DFT results

Calculations on the point defect Co_Pt (site 1 of 3) in Zr3Pt4 [R-3] (1/16 substitution) with DFT-PBEsol yield a ΔE_sub of 1.2 eV.
With MACE-MPA-0 (machine-learned potential), we obtain for a (100)-oriented surface of Be3ZnO4 [I-42m] (slab thickness = 6.0 Å) a specific surface energy of 2.7 J m-2.
Calculations on zinc metasilicate (ZnSiO3) [Pnc2] with DFT-PBEsol yield a lowest zone-center optical phonon frequency (negative if imaginary) of 113.6 cm⁻¹.
With DFT (r2SCAN), we obtain for Mg2La3In4 [C2/m] a density of states N(E) averaged over approximately E_F ± 0.4 eV of 0.589 states/eV per atom.
With MACE-MPA-0 (machine-learned potential), we obtain for a (110)-oriented surface of wolframite nickel tungstate (slab thickness = 10.6 Å) (remark: not the ground state) a specific surface energy of 0.9 J m-2.
With DFT (r2SCAN), we obtain for the neutral point defect C_N (next to 5 Hf and 1 Zr) in Hf5ZrC3N3 [Amm2] (periodic cell with 24 atoms) an average outward displacement of the defect's nearest neighbors of -0.020 angstrom and a maximum host-atom displacement of 0.027 angstrom.
Calculations on a (10-10)-oriented surface of MgCu3Zn2 [P63/mmc] (slab thickness = 3.6 Å) with HSE03 (remark: doubtful) yield a density of states N(E) averaged over approximately E_F ± 0.2 eV of 0.283 states/eV per atom.
Calculations on Hf4PdCu [P4/mmm] with DFT (r2SCAN) yield a cell volume per atom of 19 A^3/atom.